DFT results

1. Sc2HfZn6 (space group P6/mmm), neutral Sc-on-Zn antisite, 27-atom cell: r²SCAN+SOC density of states within about 0.4 eV of the Fermi energy 0.554 states/eV per atom
2. tetragonal MoPt3Cu2 (space group P4/mmm), (1 0 1)-oriented surface, 10.7-Å-thick slab: GGA-PBEsol surface formation energy 2.41 J/m^2
3. trigonal TiMo2Se2Te4 (space group P3m1), neutral Mo vacancy defect (site 2 of 2), 36-atom host supercell, chemical potentials taken from the elemental phases: r²SCAN+rVV10 E_f 3.30 eV
4. tetragonal Ti2MnIn (space group P4/mmm), (1 1 0)-oriented surface, 8.5-Å-thick slab: HISS workfunction 4.60 eV
5. hexagonal Ca2VIr3 (space group P6_3/mmc): GGA-PBEsol (remark: without LO-TO splitting) ω_max(Γ) 281 cm⁻¹
6. tetragonal Ni5InTe (space group P4/mmm), neutral In vacancy defect, 28-atom supercell: r²SCAN+SOC density of states within about 0.4 eV of the Fermi energy 0.699 states/eV per atom
7. tetragonal TaNb4Ga3 (space group I4/mcm), (1 0 1)-oriented surface, 9.1-Å-thick slab: HSE (remark: doubtful: it includes the strain energy of another functional's geometry) surface formation energy 2.33 J/m^2
8. tetragonal BaCaBi (space group P4/nmm): r²SCAN density of states within about 0.4 eV of the Fermi energy 1.142 states/eV per atom, modulus of rigidity (Hill average) 12.06 GPa, E_VRH 31.17 GPa, stiffness matrix element C11 46.34 GPa, stiffness matrix element C12 16.87 GPa, stiffness matrix element C13 14.43 GPa
9. monoclinic K2HOBr (space group P2_1/m), (1 0 0)-oriented surface, 19.0-Å-thick slab: WC ionization potential 4.48 eV
10. tetragonal CaAl4 (space group I4/mmm), (1 0 0)-oriented surface, 4.3-Å-thick slab: HISS calculated band gap 0.00 eV
11. tetragonal ErOs2Si2 (space group I4/mmm), (1 0 0)-oriented surface, 4.1-Å-thick slab: SCAN+rVV10 (remark: doubtful) density of states within about 0.2 eV of the Fermi energy 0.702 states/eV per atom
12. monoclinic TaIrO4 (space group C2/m): HSE atomic volume 13.1 A^3/atom
13. rhombohedral MgHfAs2 (space group R3m): GGA-PBEsol bulk modulus K 82 GPa
14. La2RhNiB2N2 (space group P-4m2): GGA-PBEsol E_f -1.12 eV atom⁻¹
15. Zr2I5Br (space group Amm2): r²SCAN-L (remark: doubtful: the gap is so narrow that the bands may be crossed or inverted) calculated band gap 0.11 eV
16. monoclinic Ta2Se3 (space group P2_1/m), (1 1 0)-oriented surface, 5.9-Å-thick slab: HSE (remark: doubtful: this k-mesh is coarse for a metal) electron affinity (EA) 4.20 eV
17. wollastonite-type CaGeO3, Bi atom occupying a Ge lattice site (site 2 of 3), 1 out of 6: OFR2 net spin magnetization integrated over the cell 1 μ_B, highest spin magnetic moment among all atomic sites 0.371 μ_B
18. tetragonal SrMgAl3 (space group I-4m2), neutral native Al interstitial, 45-atom supercell: r²SCAN density of states within about 0.4 eV of the Fermi energy 0.294 states/eV per atom
19. monoclinic RbSb (space group P2_1/c), (0 1 0)-oriented surface, 7.2-Å-thick slab: HSE electron affinity (EA) 2.52 eV
20. monoclinic Sb8Te3 (space group C2/m), neutral interstitial N atom, supercell size: 33 atoms, chemical potential limit: Sb-rich: r²SCAN+D3(BJ) E_f 2.42 eV
21. trigonal Zr3Ti3CoSe2 (space group P31m), neutral Co on the Zr site, 27-atom supercell: SG4 density of states within about 0.4 eV of the Fermi energy 0.885 states/eV per atom
22. trigonal Mg2SiO4 (space group P-3m1), Mo atom occupying a Si lattice site, 1 out of 6: HSE calculated energy separation between the highest filled and lowest empty states 2.916 eV, net spin magnetization integrated over the cell 2 μ_B, highest spin magnetic moment among all atomic sites 1.081 μ_B
23. tetragonal ordered LaGa0.8Al0.2 (space group P4/mmm), (1 0 1)-oriented surface, 3.6-Å-thick slab: GGA-PBEsol surface formation energy 1.17 J/m^2
24. Nb3S4 (space group P-3m1), sheet, 1 layer: r²SCAN+D3(BJ) average nearest-neighbor distance 2.485 Å, height difference Δz between the highest and lowest atoms 9.763 Å, unit-cell parameter a 3.285 Å
25. tetragonal VNi12Ga3 (space group P4/mmm): GGA-PBEsol unit-cell parameter a 3.524 Å, cell parameter along the c axis 14.06 Å
26. Ti2In3 (space group P4/m): DFT-LDA density of states within about 0.2 eV of the Fermi energy 0.667 states/eV per atom
27. Ta4AlC3 MAX phase, Zr atom occupying an Al lattice site, 25% Zr-doped: r²SCAN density of states within about 0.4 eV of the Fermi energy 0.346 states/eV per atom
28. tetragonal Zr2Pd9Zn (space group P4/mmm), Ta atom occupying a Zr lattice site, 1 out of 4: DFT-LDA density of states within about 0.4 eV of the Fermi energy 0.431 states/eV per atom
29. tetragonal Mg5Ni (space group P4/mmm), (1 1 0)-oriented surface, 8.8-Å-thick slab: TASK calculated band gap 0.00 eV
30. SrBe2PAs (space group I4mm), neutral Be vacancy, 25-atom cell: r²SCAN (remark: doubtful: the moment doesn't fit the electron count, so bands are partly filled on this k-mesh) net spin magnetization integrated over the cell 0.678 μ_B, highest spin magnetic moment among all atomic sites 0.066 μ_B
31. orthorhombic BaCu2Te2 (space group Pnma), (0 1 0)-oriented surface, 6.6-Å-thick slab: HSE electron affinity (EA) 2.59 eV
32. orthorhombic ordered FeGa0.25Al0.75 (space group Pmmm), Ru atom occupying a Fe lattice site (next to 8 Al), 1 out of 16: GGA-PBEsol unit-cell parameter a 2.869 Å, lattice parameter b 4.032 Å, cell parameter along the c axis 8.070 Å, average nearest-neighbor distance at the 8-coordinate dopant site 2.497 Å, volume change per atom 1.136 %